Computed values

At the HSE06 level, interstitial hydrogen near the interface between amorphous SiO₂ and the underlying amorphous InGaZnO₄ (depth of 1.9 Å in amorphous InGaZnO₄ from interface 2, 1 O neighbor(s) in charge state +1, 1 O neighbor(s) in charge state -1) (remark: one site in one model; the H stays a proton, with its electrons on the stack's own atoms; this method missed its lab check) shows an isotropic 69Ga hyperfine parameter at the most spin-polarized atom in charge state 0 of 1535.9 MHz. According to HSE06, an N vacancy in the interfacial region of pseudomorphic Al₀.₂₅Ga₀.₇₅N on GaN(0001) (6.2 Å deep in GaN from interface 2, the N-polar (0001̄) face of GaN in contact with Al₀.₂₅Ga₀.₇₅N, 4-fold Ga coordinated) (remark: one site in one model; this method missed its lab check) has an isotropic 69Ga hyperfine parameter at the most spin-polarized atom in charge state 0 of 802.4 MHz. At the HSE06 level, an N vacancy with added 2 H near the interface of SiO2 on GaN(1-100) (0.5 Å into the GaN from interface 1) (remark: one site in one model; the passivant doesn't stay bonded at the defect; this method missed its lab check) shows an isotropic 69Ga hyperfine parameter at the most spin-polarized atom in charge state +2 of 1369.1 MHz.